DFT results

## interstitial S at the asymmetric 52.2° grain boundary (3 -4 0)/(2 -11 10) (Σ75) in bcc Mo, site ranked 3 of 93 from the most stable by a learned potential, 0.67 solute atoms per nm²
r2SCAN + Landauer transport results
remark: this method missed its lab check on pure metals' clean boundaries
ΔRA relative to the clean boundary: 0.041 fΩ m²
specific resistance: 0.985 fΩ m²
mean electron reflection probability for incidence from the (3 -4 0) grain: 54.1 %
mean electron reflection probability for incidence from the (2 -11 10) grain: 53.4 %
Landauer conductance divided by cross-sectional area: 0.5452 ×10¹⁵ S/m²